{"compound": "OH-functionalized amorphous SiO2 (4.1 groups/nm²)", "system": "reaction O-H* + O-P(NMe2)2* → (O)2P(NMe2)* + HNMe2 (later ligand exchange; following O-H* + P(NMe2)3 → O-P(NMe2)2* + HNMe2; the grafted P is bonded to one O of the surface), calculated in a cell of 1.45 square nanometers", "method": "r2SCAN+rVV10", "remark": "one patch of a glass that a learned potential made; charges from the smooth valence density", "net charge on the reacting O atom from Bader analysis of the transition state [e]": -1.47, "net charge on the reacting H atom from Bader analysis of the transition state [e]": 0.46, "net charge on the reacting P atom from Bader analysis of the transition state [e]": 1.97, "net charge on the reacting N atom from Bader analysis of the transition state [e]": -1.15}